| formula | space group | case | method | remark | Bi 4f binding energy minus that of bismuth substituting for yttrium in charge state 0 [eV] |
|---|---|---|---|---|---|
| cubic yttrium(III) oxide | Ia-3 | Bi incorporated on the Y sublattice, charge -2, on the Y site with 6 O at 2.25 to 2.33 Å, atom: Bi with 4 O at 2.25 to 2.71 Å, part of the defect | PBEsol ΔSCF on r²SCAN geometries | such values missed their lab check, which had only other elements; the frozen core may make Bi's shifts too large | -1.88 |